Calculated properties

CuAuZn2 in I4/mmm by r²SCAN -> density of states at the Fermi level with spin-orbit coupling 0.25 per eV per atom
Ti3Pt7 in C2/m by r²SCAN -> density of states at the Fermi level with spin-orbit coupling 0.41 per eV per atom, cohesion energy calculated with SO coupling 5.92 eV atom⁻¹
CdFrTe3Yb in Cmcm by r2SCAN+rVV10 -> density of states at the Fermi level with spin-orbit coupling 0.80 per eV per atom
Mg2SnZn in P4/mmm by r²SCAN -> density of states at the Fermi level with spin-orbit coupling 0.31 per eV per atom
Ga3Hf3Sb3Ti7 in P-62m by r²SCAN -> density of states at the Fermi level with spin-orbit coupling 0.52 per eV per atom
NiPt6Ta in Fmmm by r²SCAN -> density of states at the Fermi level with spin-orbit coupling 0.70 per eV per atom, cohesion energy calculated with SO coupling 5.76 eV atom⁻¹
Pt3SiSr4 in Pmm2 by r²SCAN -> density of states at the Fermi level with spin-orbit coupling 0.42 per eV per atom
Ba2GePd4Sn3 in P-4m2 by r²SCAN -> density of states at the Fermi level with spin-orbit coupling 0.54 per eV per atom